At the DD-r2SCAN level, substitutional Mo on the Si site (Mo_Si) in 4H-SiC (at the k site of Si, total magnetic moment 1 μ_B for q = +1 and 2 μ_B for q = 0) (remark: such values missed their lab check) shows a lattice relaxation energy in charge state +1, starting from the relaxed structure of charge state 0 of 0.34 eV, a Huang–Rhys factor in charge state +1, starting from the geometry of charge state 0 of 4.0, an effective phonon energy at charge +1, +1/0 configuration coordinate of 76 meV, a lattice relaxation energy in charge state 0, starting from the relaxed structure of charge state +1 of 0.34 eV, a Huang–Rhys factor in charge state 0, starting from the geometry of charge state +1 of 4.0 and an effective phonon energy at charge 0, +1/0 configuration coordinate of 75 meV.
At the r2SCAN meta-GGA level, the Zn-C pair (Zn_Si–C_Si) in Si (spin-polarized, total moment 2 μB at charge state 0 and 1 μB at charge state -1) (remark: the spin is unsure; depends on the cell's size; from an extrapolated curve; such values missed their lab check) shows a lattice relaxation energy in charge state -1, starting from the relaxed structure of charge state 0 of 0.08 eV and a Huang–Rhys factor in charge state -1, starting from the geometry of charge state 0 of 3.2.
According to DD-r2SCAN, substitutional Cr on the Hf site (Cr_Hf) in monoclinic HfO2 (P21/c, no. 14) (spin-polarized, total moment 2 μB at charge state +2 and 1 μB at charge state +1) (remark: the same atoms are lower as another defect; from an extrapolated curve; such values missed their lab check) has a lattice relaxation energy in charge state +2, starting from the relaxed structure of charge state +1 of 1.19 eV and a Huang–Rhys factor in charge state +2, starting from the geometry of charge state +1 of 41.
According to DD-r2SCAN, substitutional Cr on the Si site (Cr_Si) in beta-Si3N4 (spin-polarized, total moment 2 μB at charge state 0 and 3 μB at charge state -1) (remark: such values missed their lab check) has a lattice relaxation energy in charge state 0, starting from the relaxed structure of charge state -1 of 0.94 eV, a Huang–Rhys factor in charge state 0, starting from the geometry of charge state -1 of 13, an effective phonon energy at charge 0, 0/-1 configuration coordinate of 63 meV, a lattice relaxation energy in charge state -1, starting from the relaxed structure of charge state 0 of 0.95 eV, a Huang–Rhys factor in charge state -1, starting from the geometry of charge state 0 of 14 and an effective phonon energy at charge -1, 0/-1 configuration coordinate of 61 meV.
At the HSE06 hybrid DFT level, the vacancy-As pair (Vac_Ga–As_N) in GaN (spin-polarized, total moment 0 μB at charge state -1 and 1 μB at charge state -2) (remark: the same atoms are lower as another defect; one charge is never the lowest (negative U); such values missed their lab check) shows a lattice relaxation energy in charge state -1, starting from the relaxed structure of charge state -2 of 0.57 eV, a Huang–Rhys factor in charge state -1, starting from the geometry of charge state -2 of 17, an effective phonon energy at charge -1, -1/-2 configuration coordinate of 28 meV, a lattice relaxation energy in charge state -2, starting from the relaxed structure of charge state -1 of 0.65 eV, a Huang–Rhys factor in charge state -2, starting from the geometry of charge state -1 of 20 and an effective phonon energy at charge -2, -1/-2 configuration coordinate of 28 meV.
According to DD-r2SCAN, interstitial N in InGaZnO4 (P2/m) (with its cations ordered, net spin 0 μB at charge +5 and 1 μB at charge +4) (remark: a lower electronic state was found; one charge is never the lowest (negative U); an unsure charge correction; such values missed their lab check) has a lattice relaxation energy in charge state +5, starting from the relaxed structure of charge state +4 of 1.86 eV, a Huang–Rhys factor in charge state +5, starting from the geometry of charge state +4 of 56, an effective phonon energy at charge +5, +5/+4 configuration coordinate of 31 meV, a lattice relaxation energy in charge state +4, starting from the relaxed structure of charge state +5 of 1.66 eV, a Huang–Rhys factor in charge state +4, starting from the geometry of charge state +5 of 47 and an effective phonon energy at charge +4, +5/+4 configuration coordinate of 32 meV.
At the HISS level, interstitial Si in alpha-quartz SiO2 (P3221) (net spin 0 μB at charge +2 and 1 μB at charge +1, in a metastable form at charge +1) (remark: such values missed their lab check) shows a lattice relaxation energy in charge state +2, starting from the relaxed structure of charge state +1 of 1.41 eV and a lattice relaxation energy in charge state +1, starting from the relaxed structure of charge state +2 of 2.07 eV.
At the DD-r2SCAN level, a lattice vacancy (Vac_Ge) in Ge (spin-polarized, total moment 2 μB at charge state -2 and 1 μB at charge state -3) (remark: the spin is unsure; such values missed their lab check) shows a lattice relaxation energy in charge state -2, starting from the relaxed structure of charge state -3 of 0.04 eV, a Huang–Rhys factor in charge state -2, starting from the geometry of charge state -3 of 5.5, an effective phonon energy at charge -2, -2/-3 configuration coordinate of 8 meV, a lattice relaxation energy in charge state -3, starting from the relaxed structure of charge state -2 of 0.06 eV, a Huang–Rhys factor in charge state -3, starting from the geometry of charge state -2 of 5.6 and an effective phonon energy at charge -3, -2/-3 configuration coordinate of 11 meV.
At the HSE06 hybrid DFT level, Rh at an interstitial site (Rh_i) in α-Al2O3 (spin-polarized, total moment 0 μB at charge state -1 and 1 μB at charge state -2) (remark: the same atoms are lower as another defect; from an extrapolated curve; such values missed their lab check) shows a lattice relaxation energy in charge state -2, starting from the relaxed structure of charge state -1 of 1.71 eV and a Huang–Rhys factor in charge state -2, starting from the geometry of charge state -1 of 43.
At the r2SCAN meta-GGA level, N on O's site in beta-Ga2O3 (C2/m) (on the O site with 3 Ga neighbours at a mean 1.87 Å, net spin 0 μB at charge +1 and 1 μB at charge 0) (remark: a lower electronic state was found; such values missed their lab check) shows a lattice relaxation energy in charge state +1, starting from the relaxed structure of charge state 0 of 1.44 eV, a Huang–Rhys factor in charge state +1, starting from the geometry of charge state 0 of 20, an effective phonon energy at charge +1, +1/0 configuration coordinate of 71 meV and an effective phonon energy at charge 0, +1/0 configuration coordinate of 33 meV.
At the HSE06 hybrid DFT level, substitutional Re on the Si site (Re_Si) in zincblende SiGe (alloy with ordered site occupancy, spin-only moment 2 μ_B at charge state +1, 1 μ_B at charge state 0) (remark: such values missed their lab check) shows a lattice relaxation energy in charge state +1, starting from the relaxed structure of charge state 0 of 0.05 eV, a Huang–Rhys factor in charge state +1, starting from the geometry of charge state 0 of 2.1, an effective phonon energy at charge +1, +1/0 configuration coordinate of 25 meV, a lattice relaxation energy in charge state 0, starting from the relaxed structure of charge state +1 of 0.05 eV, a Huang–Rhys factor in charge state 0, starting from the geometry of charge state +1 of 2.1 and an effective phonon energy at charge 0, +1/0 configuration coordinate of 26 meV.
At the HISS level, substitutional P on the O site (P_O) in MgO (spin-polarized, total moment 1 μB at charge state +2 and 2 μB at charge state +1) (remark: one charge is never the lowest (negative U); a lower electronic state was found; such values missed their lab check) shows a lattice relaxation energy in charge state +2, starting from the relaxed structure of charge state +1 of 2.07 eV and a lattice relaxation energy in charge state +1, starting from the relaxed structure of charge state +2 of 3.60 eV.